DFT results

| Formula | Symmetry | System | Theory | Remark | Result |
|---|---|---|---|---|---|
| monoclinic HfO2 | P21/c | interstitial C, net spin 0 μB at charge +2 and 1 μB at charge +1 | HSE06 + one-dimensional multiphonon theory | the host also self-traps holes; depends on where the coupling is taken; such values missed their lab check badly, and real capture can be far faster | hole capture cross-section σ_p at room temperature via direct multiphonon emission, defect charge q = +1 before capture 9.1e-23 cm²; hole capture cross-section σ_p at 450 K via direct multiphonon emission, defect charge q = +1 before capture 2.5e-21 cm²; C_p (300 K, direct multiphonon capture, defect charge q = +1 before capture) 6e-16 cm³/s; E_a of the hole-capture cross-section σ_p(T) around 300 K (initial charge state q = +1) 0.20 eV |
| wurtzite GaN | P63mc | Pt on Ga's site, net spin 2 μB at charge +1 and 3 μB at charge 0 | DD-r2SCAN + one-dimensional multiphonon theory with HSE06 coupling | from an extrapolated curve; such values missed their lab check badly, and real capture can be far faster | hole capture cross-section σ_p at room temperature via direct multiphonon emission, defect charge q = 0 before capture 2.2e-18 cm² |